a-SiO₂ (4.1 OH/nm²), reaction O-H* + O-Pd(acac)* → (O)2Pd* + Hacac (later ligand exchange; following O-H* + Pd(acac)2 → O-Pd(acac)* + Hacac; the grafted Pd is bonded to one O and one OH of the surface), 1.45 nm² surface cell by r²SCAN+rVV10 (remark: may be largely strain; one patch of a glass that a learned potential made) → top of the slab's occupied states referenced to vacuum after the step once any gaseous product has left -6.95 eV, slab LUMO energy relative to vacuum after the reaction step (any gaseous product removed) -5.76 eV, change in outward dipole moment per cell from the pre-reaction to the post-reaction surface (any gaseous product removed) -0.07 e Å
rutile TiO2 in P42/mnm, Mo on Ti's site, charge 0, spin 1, about C2h symmetry, nucleus: O with 2 Ti at 1.89 to 1.95 Å and 1 Mo at 2.05 Å, 2.05 Å from the atom with the most spin, mean of 2 alike by PBEsol on HSE06 geometries (remark: the sign means little, as η is near 1) → ¹⁷O quadrupole coupling constant 1.44 MHz
H/NbN(100) with 10.3 H atoms nm⁻² adsorbed on the originally clean surface, reaction H(g) → H(surface), surface unit cell of 0.78 nm² by r²SCAN+rVV10 (remark: not checked against measurements; a rebuilt layer, which a real surface needn't reach) → average ΔE of reaction over the coverage range from zero to the present coverage -2.46 eV
Mo(110) with no preadsorbed species, band of the rock of CH2 bonded to C and three Mo (one mode per cell) at the reacting site after the step Et* → CH2=CH2* + H* (earlier: Et is adsorbed alone), 1.1 nm² supercell by r²SCAN+rVV10 (remark: not checked against measurements; the product may have lower forms) → out-of-plane IR intensity per cell 0.1 km/mol
ordered Mg₀.₇₅Cd₀.₂₅Te in P-43m, substitutional Ti on the Cd site (Ti_Cd), chemically ordered alloy by hybrid DFT (HSE06) (remark: this method missed its lab check) → lower end of the stable charge-state range 0.00 e
ZnInGaO₄ (indium gallium zinc oxide) in R3m, substitutional Hf on the Zn site (Hf_Zn), ordered model, q = +2, n_def = 1×10²⁰ cm⁻³, without phonon-carrier scattering by r²SCAN + T-matrix and Boltzmann transport (remark: this method missed its lab check on dopants that give free carriers; the real, disordered material conducts heat much less well) → avg. phonon-defect scattering rate (ΔM only, f = 1.5 THz) 3.4 ns⁻¹
C diffusion along the Σ13 (510)[001] symmetric tilt grain boundary in fcc Cu by DFT (r2SCAN) (remark: this method missed its lab check) → C_i migration barrier, [001] direction 0.62 eV, C_i migration barrier, [1-50] direction 1.50 eV
an N vacancy near the interface of Si3N4 on GaN(1-100), 1.3 Å into the amorphous Si3N4 from interface 2, at a site bonded to 3 Si by DFT (r2SCAN) (remark: one site in one model; the glass itself may hold the carrier; the defect moves or rebonds away from this site; not converged with the cell's size; the same calculation in HSE06 missed its lab check) → +3/+1 CTL relative to the GaN VBM 1.37 eV
an extra Ca atom in phosphosilicate glass with one P to eight Si, mean over cells' lowest sites by DFT (r2SCAN) (remark: not checked against measurements; the glass is a bond-switching model) → (+2/0) defect level above the top of the valence band 2.74 eV
hydroxylated (001) face of monoclinic-phase HfO₂ bearing 7.6 bridging OH groups per square nanometer, C atom (in C7H12HfNO; bonded to H, 2 C and Hf; one of 5 alike) of the adsorbed product of the step O-Hf(C5H5)(NMe2)2* + H2O → O-Hf(C5H5)(NMe2)(OH)* + HNMe2 (earlier: HfCp(NMe2)3 binds at O-H and loses NMe2 as HNMe2), adsorbed at an areal density of 0.95/nm² by PBEsol ΔSCF on r²SCAN+rVV10 geometries (remark: its lab check passed, but had no case like this; the product may have lower forms) → BE(C 1s) relative to E_vac of the surface prior to adsorption (single-line experimental calibration) 289.95 eV
H_i near the HfO₂/SiO₂/Si₀.₇₅Ge₀.₂₅(001) interface (Si₀.₇₅Ge₀.₂₅ strained to Si), in amorphous SiO₂, 1.4 Å from interface 1, where the upper (001) face of Si₀.₇₅Ge₀.₂₅ meets SiO₂, in charge state +1 bonded to 2 Si, in charge state -1 to 1 Si by hybrid DFT (HSE06) (remark: one site in one model; its rebonding leaves an atom further out short of a bond; this method missed its lab check) → trap energy ET − Ev in Si₀.₇₅Ge₀.₂₅ band-edge reference, vertical transition 0 → -1 0.97 eV, Franck-Condon shift in the final state of the 0 → -1 charge transition 0.32 eV, ΔQ = (Σ mi ΔR_i²)^½ between charge states 0 and -1 2.9 amu^½ Å
reaction Ni(CH2CHCH2)(Cp)* → Ni(CH2CHCH2)* + (Cp)* on Ni-terminated δ-Ni2Si(100) (axes b < a < c) precovered with 13.4 Si per nm², 1.05 nm² surface supercell by harmonic transition-state theory on rev-vdW-DF2 (remark: this method missed its lab check on clean surfaces' barriers; DFT didn't follow the whole path; may be too fast, as any rise to the separated fragments isn't counted) → log10 of the reactive uptake coefficient per gas-surface collision at T = 300 °C 0.0
MoC (molybdenum monocarbide) in P-6m2, interstitial Ni (Niᵢ) by DFT (r2SCAN) (remark: not checked against measurements) → solution energy of Ni relative to bulk Ni 5.00 eV
ZrO₂ (polar orthorhombic, No. 29) doped with Ge and Ce on 6.25% and 6.25% of the cation sites respectively, unstressed, disorder represented by a single Zr₂₈Ge₂Ce₂O₆₄ quasirandom cell by DFT (PBEsol) (remark: linear only in small fields) → mean static k value at fixed strain 31.6, ε11^S (static, a = long axis) 23.3, static dielectric constant along b at fixed strain 32.9, static dielectric tensor component ε33 at fixed strain, with 3 along the polar axis c 38.6
O at the Rh(111)/TaN(0001) coincidence interface with N-terminated WC-type TaN, one solute per 1.00 nm² of interface, lattice-matched at 16:13 surface cells with a 13.9° twist, mismatch strain of 1.5% and 1.5% taken up by TaN by DFT (PBEsol) (remark: not checked against measurements; an idealized interface, with no sites tried inside the TaN) → impurity segregation energy at the preferred site with respect to an interstitial position in bulk Rh (negative = exothermic) -1.47 eV
H₂S/zb-ZnS(110) (one molecule per top-layer Zn, 1/3 dissociated into SH and H), band of the S-H stretch of weakly hydrogen-bonded SH2 bonded to Zn (the higher in wavenumber of 2 such; one mode per cell) at the reacting site before the step S-H* + HfCl4 → S-HfCl3* + HCl, 1.2 nm² supercell by r²SCAN+rVV10 → wave number (harmonic) 2401 cm^-1, ω_harm (D in place of H) 1725 cm^-1
hexagonal lanthana, N-vacancy pair (N_O–v_La), charge -3, spin 1/2, on the O site with 6 La at a mean 2.73 Å, about C1 symmetry, nucleus: O with 4 La at 2.36 to 2.40 Å, 3.0 Å from the atom with the most spin by hybrid DFT (HSE06) → ¹⁷O A_iso -0.15 MHz, ¹⁷O dipolar hyperfine coupling T (A∥ = a_iso + 2T) -0.89 MHz, ¹⁷O quadrupole coupling constant 0.31 MHz, EFG asymmetry parameter η 0.14, local spin population from Voronoi analysis 0.004 electrons, site-projected net spin of p character (PAW sphere) 0.003 electrons
the gas-phase dissociative electron attachment e⁻ + Mo(CO)5(NMe3) → Mo(CO)4(NMe3)⁻ + CO by ωB97M-V//ωB97X-D3(BJ) (remark: not checked against measurements) → thermochemical threshold at 0 K 0.44 eV
wurtzite-type AlN containing Zr at 6.25% of cation sites and charge-balancing cation vacancies at 2.08% of cation sites, ε = +3% (biaxial), (0001) film, Al₄₄Zr₃N₄₈ SQS supercell, collective wurtzite-to-wurtzite inversion via the layered-hexagonal geometry by DFT (r2SCAN) (remark: the same calculation in r2SCAN+rVV10 missed its lab check; real films switch at far lower fields) → theoretical intrinsic coercivity from the steepest slope of the polarization-reversal path, forward 17.9 MV/cm, intrinsic coercive field for backward switching, from the steepest slope of the energy path 18.0 MV/cm
wurtzite zinc(II) oxide in P6₃mc, substitutional Au on the Zn site (Au_Zn), orientational average, Au in an off-center position, net defect charge +1, free-carrier scattering omitted by HSE06 (partly with r²SCAN force constants) + T-matrix and Boltzmann transport (remark: the same calculation in r2SCAN missed its lab check on dopants that give free carriers; the defect's scattering is probably a little low) → defect concentration nd that lowers κL by 10% at 300 K 5.8e+18 cm^-3, defect concentration nd that lowers κL by 50% at 300 K 1.1e+20 cm^-3
4H-silicon carbide, P-Ti pair (P_Si–Ti_Si), 4H polytype, charge 0, C1 symmetry, atom: the defect's P, with 4 C as neighbours by DFT (r2SCAN) → on-site IFC along the stiffest principal axis (rest of the lattice fixed) 32.8 eV/Å², intermediate principal value of the onsite force-constant tensor Φii (all other atoms clamped) 28.9 eV/Å², on-site IFC (softest axis, other atoms fixed) 28.3 eV/Å²
WSe₂ (tungsten diselenide), Se PKA, 2H phase, CN = 3 (W), 150-atom supercell, T = 0 K, r2SCAN+rVV10 lattice parameters, v₀ ∥ [0.8 -1 0.2 -0.14], 60° from a bond axis, miss distance 1.5 Å to the Se atom 3.0 Å ahead by r²SCAN molecular dynamics (remark: not checked against measurements; may be off, as a trajectory didn't conserve energy well; from the kinematics of one head-on collision with a free atom) → minimum incident H ion energy to transfer the threshold displacement energy (any surviving defect) 301 eV, minimum incident He ion energy to transfer the threshold displacement energy (any surviving defect) 81.7 eV, minimum incident B ion energy to transfer the threshold displacement energy (any surviving defect) 35.4 eV, minimum incident F ion energy to transfer the threshold displacement energy (any surviving defect) 24.0 eV, minimum incident Ar ion energy to transfer the threshold displacement energy (any surviving defect) 16.8 eV, minimum incident As ion energy to transfer the threshold displacement energy (any surviving defect) 15.0 eV
bare (111)-oriented nickel surface, ordered monolayer of the alkyne C14H26 (R-C≡CH → RCC* + ½ H2, R = dodecyl), surface density 4.81 molecules per nm², 1 in each cell by optB88-vdW on rev-vdW-DF2 geometries (remark: not checked against measurements; uncertain by about 0.2 μB) → Δμ_spin of the ferromagnetic slab (coated − uncoated) -1.5 μB per molecule
beta-gallium(III) oxide, Ca-Ge pair (Ca_Ga–Ge_Ga), charge 0, on the Ga site with 6 O at 1.94 to 2.07 Å and the Ga site with 4 O at 1.84 to 1.87 Å, atom: Ca with 6 O at 2.20 to 2.31 Å, part of the defect by r²SCAN ΔSCF (remark: such values missed their lab check, which had only other elements) → Ca 2p binding energy minus that of calcium substituting for gallium in charge state -1 0.48 eV, initial-state Ca 2p binding-energy shift with respect to the Ca_Ga defect with charge -1 0.47 eV, final-state screening term in ΔEB(Ca 2p) relative to Ca_Ga(q = -1) 0.01 eV
ZB indium(III) phosphide, interstitial Ni diffusion, path: the lowest for long-range travel, charge 0 by DFT (r2SCAN) (remark: this method missed its lab check) → lowest eigenvalue of the saddle-point elastic dipole tensor relative to the orientation-averaged ground state (positive for lattice expansion) -3.0 eV, intermediate principal value of the saddle-point elastic dipole tensor relative to the orientation-averaged ground state (positive = expansive) -2.9 eV, largest principal value of the saddle-point elastic dipole tensor relative to the orientationally averaged ground-state dipole tensor (positive for lattice expansion) 5.0 eV
a-InZnO (In:Zn = 2:1), Zn atom (bonded to 5 O; 3.82 Å from the defect) at an O vacancy holding one H (charge +1; as H on metal; the missing O was bonded to 3 In and 1 Zn; nearest metals In at 2.3 Å, In at 2.4 Å, In at 2.4 Å, Zn at 2.7 Å and In at 2.9 Å) by HSE06 on r²SCAN geometries (remark: such values missed their lab check; a learned potential made the glass; the structure isn't a minimum in HSE06; includes a lasting rearrangement of the glass) → ⁶⁷Zn NMR quadrupolar coupling parameter C_Q 12.3 MHz
a-GaZnO (Ga:Zn = 5:1), Ga atom (bonded to 4 O; to 5 O without the defect; 2.13 Å from the defect) at an O vacancy holding one H (charge +1; as H on metal; the missing O was bonded to 3 Ga; nearest metals Ga at 1.9 Å, Ga at 2.0 Å, Ga at 2.1 Å, Ga at 3.0 Å and Ga at 3.5 Å) by DFT (r2SCAN) (remark: not checked against measurements; a learned potential made the glass; without the cell's charged background, about 0.2 eV higher per unit of positive charge; with the core hole its sign may differ) → Ga 1s BE shift (initial state only) vs. mean Ga BE of the defect-free film 0.31 eV, defect-induced initial-state shift in the Ga 1s binding energy of the same atom 0.27 eV
reaction ZrCpCl* → Zr(Cp)* + Cl* on Si-terminated ZrSi2(021) (axes c < a < b) by rev-vdW-DF2 (remark: this method missed its lab check) → forward barrier Ea,fwd, referenced to the adsorbed reactant 0.68 eV
product complex of the gas-phase ligand exchange Sn(N(CH3)2)4 + AlCl3 → Sn(N(CH3)2)3Cl + Al(N(CH3)2)Cl2, singlet state by ωB97X-D3(BJ) → entropy change from the isolated reactants at 298 K and 1 bar -214.2 J/(mol K), length of the additional N-Al bond between the two reactants 1.92 angstrom, MBO(N–Al) for the additional bond between reactants 1 and 2 0.71, Hirshfeld fragment charge (first reactant) 0.31 e
ordered Hf₀.₅Zr₀.₅O₂ in Pc, W-H pair (W_Hf–Hᵢ), total magnetic moment 2 μB for q = +1 and 1 μB for q = 0, metastable configuration at q = +1 by hybrid DFT (HSE06) (remark: a lower electronic state was found; one vibration describes it poorly; from an extrapolated curve; such barriers missed their lab check, and real ones can be far lower) → classical barrier for electron capture at charge state +1 (configuration-coordinate diagram) 0.05 eV, Marcus activation energy for electron capture by the defect in charge state +1 0.05 eV
C (carbon) in Fd-3m, Be-Be pair (Be_C–Be_C), minimum-energy configuration at every charge state by hybrid DFT (HSE06) → relaxation volume ΔV_rel of the -2 charge state, Fermi energy at the valence band edge 7.6 Å³, trace of the relaxation volume tensor for q = -2, EF at the CBM 5.9 Å³, dE_f/dε_∥ ((001) biaxial strain, tension positive, charge state -2, EF = E_VBM) -391 meV/%, minimum ∂E_form/∂ε over orientations, uniaxial tension along [110] with lateral relaxation, charge state -2, Fermi level at Ev -278 meV/%, max ∂E_form/∂ε for [110] uniaxial stress, tension positive, maximum taken over orientations, charge state q = -2, εF = VBM -109 meV/%
wurtzite GaN in P63mc, Mn on Ga's site next to interstitial F, in its lowest form at each charge by hybrid DFT (HSE06) (remark: not checked against measurements) → lowest eigenvalue of the elastic dipole tensor in charge state 0 (positive for lattice expansion) 5.6 eV, P2 (q = 0), elastic dipole tensor eigenvalue with P1 ≤ P2 ≤ P3 (positive for expansion) 7.7 eV, highest principal component of the elastic dipole tensor, P_max (charge state 0, positive for expansion of the host) 12.3 eV